First-principles data

Sc3WO7 (space group C2), spin polarisation off | r2SCAN | density 5.77 g/cc | E_coh 6.90 eV/atom
ScTi2Sn(001) (space group Cmcm) | r2SCAN+rVV10 | electron work function 3.93 eV
Ca2Bi2Se5 (space group P-3m1) | QSGW | Eg^dir (QSGW) 1.74 eV
RbLi2AsSe4 (space group I-42m) | DD-r2SCANH with spin-orbit coupling | DD-r²SCANH direct–fundamental gap difference Eg,dir − Eg 0.00 eV